DFT results

DFT-HSE06 gives ThVO₄ in P2₁/c a calculated electronic band gap of 2.65 eV. DFT-r2SCAN gives Mo2N in P63/mmc a total magnetic moment per atom of 0.00 μB per atom. DFT-r2SCAN gives the (213̄0) facet of wurtzite CuH a surface energy σ of 0.52 J/m2. DFT-HSE06 gives MgBe₈P₆ in P2₁/m a calculated Eg^dir of 1.51 eV. DFT-r2SCAN predicts that BaSr₂MoSe₆ in Pca2₁ has a crystal density of 5.00 g/cc, an E_compound − E_competing phases of 52 meV atom⁻¹ and an E_coh of 4.25 eV atom⁻¹. DFT-r2SCAN predicts that Sr₂YBiSe₅ in Cm has a ΔEf of -1.77 eV atom⁻¹. DFT-r2SCAN gives Mn₃Ru in Immm a ΔEf of -0.14 eV atom⁻¹. DFT-r2SCAN gives ScZr₃Cr₈Al₆C₆ in Cm a max. atomic moment of 1.37 μB, a magnetisation μ0M of 0.00 T, an absolute spin polarisation at the Fermi level of 5 % and an energetic preference for ferromagnetism over the lowest-lying alternative ordering of -53 meV per magnetic atom. DFT-r2SCAN gives Ga₂B in P3̄m1 a total magnetic moment per atom of 0.00 μB per atom. r²SCAN+rVV10 predicts that the (101̄0) facet of Sc(H₂PO₄)₃ in R3c has a surface energy σ of 0.31 J/m2. DFT-r2SCAN predicts that GeN in P63/mmc has a crystal density of 5.31 g/cc and an E_coh of 4.26 eV atom⁻¹. DFT-r2SCAN predicts that the (10-10) surface of Th2Fe9Si in P3m1 has a surface energy σ of 1.84 J/m2. r²SCAN+U gives VO in P42/mmc a calculated Eg^dir of 0.67 eV. DFT-r2SCAN predicts that Ba2GaSe3 in C2/m has a crystal density of 4.48 g/cc, an E_compound − E_competing phases of 32 meV atom⁻¹ and an E_coh of 4.21 eV atom⁻¹. DFT-r2SCAN gives the (011̄5) facet of Cd₂Cr₄TeS₇ in R3m (remark: may be polar) a surface energy σ of 0.75 J/m2. diffusion Monte Carlo on cohesion (with LDA's fixed nodes, against r²SCAN+rVV10) gives MgSiF₆ in R3̄ a cohesive energy correction ΔE_coh from diffusion quantum Monte Carlo of -0.03 eV atom⁻¹. DFT-r2SCAN gives the (11-20) surface of Ni2VGe in P63/mmc an electron work function of 4.90 eV. r²SCANh predicts that W₂O₅I₂ in Fmm2 has a calculated Eg^dir of 1.43 eV, a calculated band gap with SOC of 0.98 eV, a crystal density of 6.38 g/cc and an E_compound − E_competing phases of 21 meV atom⁻¹. r²SCAN+U+rVV10 predicts that Bi2CoO5 in P21/c has a total magnetic moment per atom of 0.00 μB per atom. DFT-r2SCAN predicts that ZnCr₄N₃ in C2/m has a crystal density of 6.32 g/cc, an E_coh of 4.34 eV atom⁻¹ and a Fermi-level density of states of 0.307 per eV per atom. r²SCAN+U gives Er₆Mn₅O₁₈ in P2₁/c an average volume per atom of 10.9 Å3/atom. PBEsol+DMFT at 600 K with a fixed double counting predicts that CoPdSb in P4/nmm has a relative DMFT spectral weight of the magnetic ions at the poorer gap edge (taken as 0 for no gap or a gap set by a wide band) of 0.00 %. r²SCAN+rVV10 gives Bi₂B₉S₉ in P3̄m1 a crystal density of 3.86 g/cc, an E_compound − E_competing phases of 31 meV atom⁻¹ and an E_coh of 4.89 eV atom⁻¹. r²SCAN+rVV10 predicts that In2SiSe5 in P-1 has a crystal density of 4.84 g/cc, an E_compound − E_competing phases of 1 meV atom⁻¹ and an E_coh of 3.56 eV atom⁻¹.